CH3N(CH2)NH2(ads) → CH3N(CH)NH2(ads) + H(ads) on the W(110) surface was studied in rev-vdW-DF2 (remark: not checked against measurements), where its reaction energy E_rxn, non-interacting separate adsorbates equals -0.71 eV.

Within optB88-vdW//rev-vdW-DF2, SiOC(CH3)(CHC(CH3)(O)) adsorbed on Pt(111) (remark: the same calculation in rev-vdW-DF2 missed its lab check; some starts fell apart, so it may be short-lived) is found to have a formation energy relative to CH4(g), H2O(g), SiH4(g) and H2(g) of 2.28 eV.